With HSE06 (relaxed in HSE06), we obtain for F on O's site in amorphous In-Ga-Zn oxide (In:Ga:Zn = 1:1:2) (at an O site originally bonded to Zn at 1.97 Å, In at 2.12 Å, In at 2.17 Å, In at 2.30 Å, Fermi level at the conduction band minimum, against ½F2 and ½O2) (remark: a learned potential made the glass; not checked against measurements; one site in one model) an energy required to form the defect in charge state +1 of -0.47 eV.
Calculations on InGaZnO4 (R3m) with Hf on 25% of the Ga sites (3.1×10²¹ cm⁻³) (crystal with Ga and Zn in separate layers, periodic array of neutral dopants, at the undoped r2SCAN lattice, no spin-orbit coupling) with r2SCAN (remark: the same calculation in HSE06 missed its lab check) yield a conductivity effective mass along c (pristine host, rigid-band model, same electron density) of 1.01 mₑ and a m*_opt ⊥ c (undoped host, rigid bands, same n) of 0.561 mₑ.
Calculations on the gas-phase dissociative ionization e⁻ + SiFClBr2 → SiFBr2 + Cl⁺ + 2 e⁻ with r2SCAN-D4//ωB97X-D3(BJ) (remark: not checked against measurements) yield a thermodynamic energy threshold E_thr at 0 K of 17.58 eV.
Calculations on Gd on Ti's site in rutile TiO2 [P42/mnm] with r2SCAN with HSE06 band edges (remark: this method missed its lab check) yield a maximum stable charge state of 1 e and a lowest thermodynamically stable charge state of -1 e.